Computed values

Task: estimate the r2SCAN+rVV10 result for AcS in Fm-3m, No. 225.
Answer: calculated density 7.68 g/cm^3, E_compound − E_competing phases -103 meV atom⁻¹, cohesive energy per atom 5.79 eV/atom and N(EF) 0.53 per eV per atom

Q: What does r²SCAN give for Ru3Al2Si2 in I4/mmm, No. 139?
A: The calculated density is 7.51 g/cm^3, the E_compound − E_competing phases is -16 meV atom⁻¹, the cohesive energy per atom is 5.81 eV/atom and the N(EF) is 0.29 per eV per atom.

Task: estimate the r²SCAN result for Zn15In2O18 in Amm2, No. 38.
Answer: calculated density 5.97 g/cm^3, E_compound − E_competing phases 106 meV atom⁻¹ and cohesive energy per atom 3.79 eV/atom

Task: estimate the r²SCAN result for Gd2ZrO5 in Cmcm, No. 63.
Answer: calculated density 6.24 g/cm^3, E_compound − E_competing phases 54 meV atom⁻¹ and cohesive energy per atom 7.19 eV/atom